Calculated properties

Crystal	Case	Functional	in-plane strain perpendicular to the loading direction [%]
V$_2$O$_5$	freestanding sheet, uniaxial strain of -1.2% parallel to the shortest primitive vector	PBE	1.100
WReS$_4$	freestanding sheet, uniaxial strain ε$_{yy}$ = +1%, y in-plane and ⊥ shortest lattice vector	LDA	-0.198
PdTa$_2$S$_5$Se	freestanding sheet, uniaxial strain of +2% parallel to the shortest primitive vector	PBEsol	-0.287
HfSnSeS3	sheet, +0.8% uniaxial strain in its plane, at right angles to a shortest lattice vector	PBE	-0.132
HfTiSe$_2$Te$_2$	freestanding sheet, uniaxial strain ε$_{yy}$ = +1.2%, y in-plane and ⊥ shortest lattice vector	PBE	-0.405
As2S3	sheet, -1% uniaxial strain in its plane, at right angles to a shortest lattice vector	PBEsol	0.389
W$_2$MoS$_3$Se$_3$	freestanding sheet, uniaxial strain ε$_{yy}$ = -1.2%, y in-plane and ⊥ shortest lattice vector	PBEsol	0.242
NbTe<sub>4</sub>W	atomically thin sheet, +2% uniaxial strain along a shortest lattice vector	LDA	-0.494
SnGeS$_2$Se$_2$	freestanding sheet, uniaxial strain of +2% parallel to the shortest primitive vector	r2SCAN	-0.540
ZrSnS$_4$	freestanding sheet, uniaxial strain ε$_{yy}$ = -1%, y in-plane and ⊥ shortest lattice vector	PBE	0.205
HfSn$_2$SSe$_5$	freestanding sheet, uniaxial strain of +0.5% parallel to the shortest primitive vector	PBE	-0.132
As$_2$Te$_3$	freestanding sheet, uniaxial strain of +0.75% parallel to the shortest primitive vector	PBEsol	-0.318
MoSeTe	freestanding sheet, uniaxial strain ε$_{yy}$ = +2.4%, y in-plane and ⊥ shortest lattice vector	PBE	-0.492
HfTiS$_2$Se$_2$	freestanding sheet, uniaxial strain of +1.6% parallel to the shortest primitive vector	PBE	-0.335
MoReS4	sheet, -0.5% uniaxial strain along a shortest lattice vector	PBEsol	0.119
LuNbS6	atomically thin sheet, +1.5% uniaxial strain in its plane, at right angles to a shortest lattice vector	PBEsol	-0.125